Formula & Case & Method & Remark & Result \\
\hline
wurtzite ZnO(10-10) bearing 11.9 F per nm² after fluorination & C atom (bonded to 3 H and C) of intact adsorbed EtSH, coverage 0.75 per nm² & r2SCAN ΔSCF on r2SCAN+rVV10 geometries & not checked against measurements; the surface is metastable, as it has a lower form; a bond of the surface opens & shift in carbon 1s binding energy from that of C bonded to 3 H and C in ethyl mercaptan vapor 0.52 eV; initial-state part of the C 1s shift (relative to C bonded to 3 H and C in gaseous EtSH) 1.43 eV; final-state (screening) part of the C 1s shift (relative to C bonded to 3 H and C in gaseous EtSH) -0.91 eV \\
clean Cu2O(111) surface & C atom (bonded to O and Mo; one of 4 alike) of intact adsorbed Mo(CO)6, coverage 0.81 per nm² & HSE06 ΔSCF on r2SCAN+rVV10 geometries & not checked against measurements; another termination may be more stable; the surface is metastable, as it has a lower form; partly dissociated, with a bond stretched by over 18%; includes a rearrangement of the slab; a bond of the surface opens; less sure, as electrons probably drifted into a level that the hole pulls down & core-level C 1s binding-energy shift relative to C bonded to O and Mo in gaseous hexacarbonylmolybdenum -1.22 eV \\